Calculated properties

With r²SCAN, we obtain for MgSiN<sub>2</sub> (space group Pmc2<sub>1</sub>) a d<sub>h</sub> of 0.3 pC/N, a minimum principal strain per unit electric field along the polar axis of -4.0 pC/N, a maximum shear piezoelectric coefficient of 8.0 pC/N, a maximum thickness-shear mode (TSM) coupling k² of 8.9 % and a clamped-film sensing figure of merit of 15.4 GV/m.
Calculations on BaSeO3 (space group Cc) with r²SCAN yield a d<sub>h</sub> of 27.5 pC/N, a maximum shear piezoelectric coefficient of 147.7 pC/N and a maximum thickness-shear mode (TSM) coupling k² of 28.7 %.
Calculations on yttrium aluminum nitride (YAl<sub>3</sub>N<sub>4</sub>) (space group P6<sub>3</sub>mc) with r²SCAN yield a d<sub>h</sub> of 0.1 pC/N, a minimum principal strain per unit electric field along the polar axis of -4.7 pC/N, a maximum shear piezoelectric coefficient of 12.2 pC/N and a maximum thickness-shear mode (TSM) coupling k² of 11.5 %.
Calculations on LiYMgWN<sub>4</sub> (space group Pna2<sub>1</sub>) with r²SCAN yield a d<sub>h</sub> of 64.6 pC/N, a minimum principal strain per unit electric field along the polar axis of -98.2 pC/N, a maximum shear piezoelectric coefficient of 233.1 pC/N and a maximum thickness-shear mode (TSM) coupling k² of 68.0 %.
With r²SCAN, we obtain for NaNbO3 (space group R3c) a d<sub>h</sub> of 13.9 pC/N, a minimum principal strain per unit electric field along the polar axis of -0.9 pC/N, a maximum shear piezoelectric coefficient of 171.0 pC/N and a maximum thickness-shear mode (TSM) coupling k² of 64.9 %.
Calculations on KNa2PO4 (space group Pmn21) with r²SCAN yield a d<sub>h</sub> of 3.1 pC/N, a minimum principal strain per unit electric field along the polar axis of -7.8 pC/N, a maximum shear piezoelectric coefficient of 55.7 pC/N and a maximum thickness-shear mode (TSM) coupling k² of 23.5 %.
Calculations on Ba<sub>2</sub>NbSbO<sub>6</sub> (space group R3) with r²SCAN yield a d<sub>h</sub> of 54.7 pC/N, a minimum principal strain per unit electric field along the polar axis of -4.7 pC/N, a maximum shear piezoelectric coefficient of 65.6 pC/N and a maximum thickness-shear mode (TSM) coupling k² of 24.0 %.
With r²SCAN, we obtain for LiMg<sub>2</sub>TaN<sub>3</sub>F (space group Amm2) a d<sub>h</sub> of 14.0 pC/N, a minimum principal strain per unit electric field along the polar axis of -3.3 pC/N, a maximum shear piezoelectric coefficient of 98.2 pC/N and a maximum thickness-shear mode (TSM) coupling k² of 58.7 %.
Calculations on Mg<sub>3</sub>TaON<sub>3</sub> (space group R3m) with r²SCAN yield a d<sub>h</sub> of 13.5 pC/N, a minimum principal strain per unit electric field along the polar axis of 4.2 pC/N, a maximum shear piezoelectric coefficient of 96.4 pC/N and a maximum thickness-shear mode (TSM) coupling k² of 55.8 %.
Calculations on strontium magnesium zinc oxide (SrMgZn<sub>2</sub>O<sub>4</sub>) (space group Pmn2<sub>1</sub>) with r²SCAN yield a d<sub>h</sub> of 1.3 pC/N, a minimum principal strain per unit electric field along the polar axis of -8.6 pC/N, a maximum shear piezoelectric coefficient of 21.1 pC/N and a maximum thickness-shear mode (TSM) coupling k² of 18.3 %.
With r²SCAN, we obtain for barium zinc sulfide (BaZn<sub>3</sub>S<sub>4</sub>) (space group I-42m) a d<sub>h</sub> of 0.0 pC/N, a maximum shear piezoelectric coefficient of 12.9 pC/N, a maximum thickness-shear mode (TSM) coupling k² of 3.4 % and a clamped-film sensing figure of merit of 2.8 GV/m.
Calculations on LiHoMgWN<sub>4</sub> (space group I-4) with r²SCAN yield a d<sub>h</sub> of 0.0 pC/N, a maximum shear piezoelectric coefficient of 27.1 pC/N and a maximum thickness-shear mode (TSM) coupling k² of 7.5 %.
With r²SCAN, we obtain for Al<sub>2</sub>Ti<sub>2</sub>SnSi<sub>2</sub>O<sub>13</sub> (space group P312) a d<sub>h</sub> of 0.0 pC/N, a maximum shear piezoelectric coefficient of 2.2 pC/N and a maximum thickness-shear mode (TSM) coupling k² of 0.1 %.
Calculations on magnesium zinc oxide (MgZnO<sub>2</sub>) (space group Pmc2<sub>1</sub>) with r²SCAN yield a d<sub>h</sub> of 1.6 pC/N, a minimum principal strain per unit electric field along the polar axis of -7.2 pC/N, a maximum shear piezoelectric coefficient of 19.5 pC/N and a maximum thickness-shear mode (TSM) coupling k² of 20.9 %.
With r²SCAN, we obtain for alpha-BeO a d<sub>h</sub> of 0.1 pC/N, a minimum principal strain per unit electric field along the polar axis of -0.4 pC/N, a maximum shear piezoelectric coefficient of 0.8 pC/N and a maximum thickness-shear mode (TSM) coupling k² of 0.2 %.
Calculations on copper magnesium aluminum sulfide (CuMg<sub>2</sub>AlS<sub>4</sub>) (space group Pmn2<sub>1</sub>) with r²SCAN yield a d<sub>h</sub> of 0.4 pC/N, a minimum principal strain per unit electric field along the polar axis of -3.6 pC/N, a maximum shear piezoelectric coefficient of 9.4 pC/N, a maximum thickness-shear mode (TSM) coupling k² of 3.8 % and a clamped-film sensing figure of merit of 6.2 GV/m.
With r²SCAN, we obtain for Ba2TiO4 (space group Fmm2) a d<sub>h</sub> of 28.3 pC/N, a minimum principal strain per unit electric field along the polar axis of -16.0 pC/N, a maximum shear piezoelectric coefficient of 120.7 pC/N and a maximum thickness-shear mode (TSM) coupling k² of 43.4 %.
With r²SCAN, we obtain for Mg2TaN3 (space group Cmc21) a d<sub>h</sub> of 6.1 pC/N, a minimum principal strain per unit electric field along the polar axis of -11.3 pC/N, a maximum shear piezoelectric coefficient of 28.5 pC/N and a maximum thickness-shear mode (TSM) coupling k² of 22.1 %.
With r²SCAN, we obtain for GeSiO<sub>4</sub> (space group I-4) a d<sub>h</sub> of 0.0 pC/N, a maximum shear piezoelectric coefficient of 13.4 pC/N and a maximum thickness-shear mode (TSM) coupling k² of 4.1 %.
With r²SCAN+rVV10, we obtain for K2LiTaSe2S2 (space group Fmm2) a d<sub>h</sub> of 2.7 pC/N, a minimum principal strain per unit electric field along the polar axis of -12.2 pC/N, a maximum shear piezoelectric coefficient of 37.5 pC/N and a maximum thickness-shear mode (TSM) coupling k² of 14.5 %.
With r²SCAN, we obtain for LiMgGeSi2N5 (space group P21) a d<sub>h</sub> of 1.2 pC/N, a minimum principal strain per unit electric field along the polar axis of -2.0 pC/N, a maximum shear piezoelectric coefficient of 5.8 pC/N and a maximum thickness-shear mode (TSM) coupling k² of 4.6 %.
Calculations on sodium iron oxide (NaFeO<sub>2</sub>) (space group Pna2<sub>1</sub>) with PBEsol+U yield a d<sub>h</sub> of 1.3 pC/N, a minimum principal strain per unit electric field along the polar axis of -8.9 pC/N, a maximum shear piezoelectric coefficient of 17.7 pC/N and a maximum thickness-shear mode (TSM) coupling k² of 10.7 %.
Calculations on barium titanium oxide (Ba<sub>3</sub>TiO<sub>5</sub>) (space group Amm2) with r²SCAN yield a d<sub>h</sub> of 23.3 pC/N, a minimum principal strain per unit electric field along the polar axis of -13.3 pC/N, a maximum shear piezoelectric coefficient of 101.6 pC/N and a maximum thickness-shear mode (TSM) coupling k² of 29.9 %.
Calculations on lithium chloride (LiCl) (space group P6<sub>3</sub>mc) with r²SCAN yield a d<sub>h</sub> of 0.8 pC/N, a minimum principal strain per unit electric field along the polar axis of -8.8 pC/N, a maximum shear piezoelectric coefficient of 24.0 pC/N and a maximum thickness-shear mode (TSM) coupling k² of 12.6 %.
With r²SCAN, we obtain for AcAlN2 (space group P212121) a d<sub>h</sub> of 0.0 pC/N, a maximum shear piezoelectric coefficient of 7.6 pC/N and a maximum thickness-shear mode (TSM) coupling k² of 0.8 %.
With r²SCAN, we obtain for lanthanum gallium arsenide (LaGaAs<sub>2</sub>) (space group Cmc2<sub>1</sub>) a d<sub>h</sub> of 3.3 pC/N, a minimum principal strain per unit electric field along the polar axis of -0.2 pC/N, a maximum shear piezoelectric coefficient of 3.3 pC/N and a maximum thickness-shear mode (TSM) coupling k² of 0.2 %.
With r²SCAN, we obtain for cation-ordered orthorhombic ZnTiN<sub>2</sub> a d<sub>h</sub> of 1.3 pC/N, a minimum principal strain per unit electric field along the polar axis of -3.1 pC/N, a maximum shear piezoelectric coefficient of 7.7 pC/N, a maximum thickness-shear mode (TSM) coupling k² of 2.5 % and a clamped-film sensing figure of merit of 5.2 GV/m.
Calculations on LiMgScWN4 (space group Pc) with r²SCAN yield a d<sub>h</sub> of 13.0 pC/N, a maximum shear piezoelectric coefficient of 34.1 pC/N and a maximum thickness-shear mode (TSM) coupling k² of 25.5 %.
With r²SCAN, we obtain for NaLi<sub>5</sub>Zn<sub>3</sub>Se<sub>3</sub>S<sub>3</sub> (space group P31m) a d<sub>h</sub> of 15.6 pC/N, a minimum principal strain per unit electric field along the polar axis of -0.4 pC/N, a maximum shear piezoelectric coefficient of 49.3 pC/N and a maximum thickness-shear mode (TSM) coupling k² of 20.4 %.
Calculations on Na<sub>2</sub>SnGeI<sub>3</sub>Br<sub>3</sub> (space group R3) with r²SCAN+rVV10 yield a d<sub>h</sub> of 43.3 pC/N, a minimum principal strain per unit electric field along the polar axis of -20.3 pC/N, a maximum shear piezoelectric coefficient of 76.2 pC/N and a maximum thickness-shear mode (TSM) coupling k² of 11.3 %.
With r²SCAN, we obtain for HBO<sub>2</sub> (space group P1) a d<sub>h</sub> of 7.1 pC/N, a maximum shear piezoelectric coefficient of 18.2 pC/N, a maximum thickness-shear mode (TSM) coupling k² of 19.5 % and a clamped-film sensing figure of merit of 29.7 GV/m.
Calculations on beryllium gallium hafnium nitride (BeGaHfN<sub>3</sub>) (space group Cc) with r²SCAN yield a d<sub>h</sub> of 5.6 pC/N, a maximum shear piezoelectric coefficient of 19.8 pC/N and a maximum thickness-shear mode (TSM) coupling k² of 17.0 %.